DFT results

Task: estimate the ωB97X-D3(BJ) result for the gas-phase TS for protolytic formation of Ti(NH$_{2}$)$_{2}$Cl$_{2}$ from Ti(NH$_{2}$)Cl$_{3}$ and NH$_{3}$ with release of HCl (singlet PES).
Answer: bond-breaking Ti···Cl distance 3.29 Å, Mayer bond order of the breaking Ti–Cl bond 0.19, bond-breaking H···N distance 1.38 Å, Mayer bond order of the breaking H–N bond 0.32, length of the forming Ti–N bond 1.97 Å and Mayer bond order (MBO) of the Ti–N bond being formed 0.88